| formula | space group | case | theory | result |
|---|---|---|---|---|
| B2 strontium monosulfide | - | under 4.5 GPa pressure | AM05 | hole effective mass (harmonic mean over directions) 0.384 m₀ |
| Ti4Ir2Si3Ge | Immm, No. 71 | - | PET-OMat-S (machine-learned potential) | isotropic shear modulus μ (Hill approximation) 98.75 GPa; E_Hill 248.2 GPa; ω_max(Γ) of the simulation cell 482.4 1/cm; energy per atom referenced to the Amm2 atomic arrangement -1.900 meV atom⁻¹; Hill-averaged Poisson ratio 0.256; polycrystalline longitudinal sound velocity 6.102 km s⁻¹ |
| SiCl2F3Br | Cmce, No. 64 | under 0.5 GPa pressure | HSE12s+SOC | calculated VBM–CBM gap 3.69 eV |
| MnCu4S5 | I-4, No. 82 | - | HSE06 | electronic density of states near the Fermi level (within about 0.2 eV) 0.250 states/eV per atom; spin polarisation near the Fermi level 97.46 %; largest single-site spin moment (m_max) 3.275 μ_B |